Crystal  Symmetry  System  Theory  Perpendicular strain ε⊥ along the (0001) normal [%]
hafnium zirconium titanium nitride (Hf2Zr3TiN6)  P3m1  -2.4% biaxial strain in the (0001) plane  PBEsol  2.033
intermetallic Ni3Fe  R-3m  -2% biaxial strain in the (0001) plane  PBEsol  1.035
Al2NP  P3m1  -1% biaxial strain in the (0001) plane  PBEsol  0.556
magnesium mercury sulfide (MgHgS2)  R3m  -3% biaxial strain in the (0001) plane  r2SCAN  2.743
LuYAl2O6  R32  -1% biaxial strain in the (0001) plane  PBE  0.506
Pt2SbAs  P-6m2  -1% biaxial strain in the (0001) plane  PBEsol  0.973
NbMoSSe3  P3m1  -0.5% biaxial strain in the (0001) plane  rev-vdW-DF2  0.191
MoSSe  P-6m2  +3.6% biaxial strain in the (0001) plane  PBE+D3(BJ)  -1.275
tungsten molybdenum nitride (WMoN2)  P-3m1  +3% biaxial strain in the (0001) plane  PBE  -1.722
In3AlAs4  R3m  +0.75% biaxial strain in the (0001) plane  PBE  -0.402
NbWS4  P-3m1  -1.5% biaxial strain in the (0001) plane  PBE+D3(BJ)  0.420
SnSSe  P6_3mc  +1.5% biaxial strain in the (0001) plane  PBE+D3(BJ)  -1.236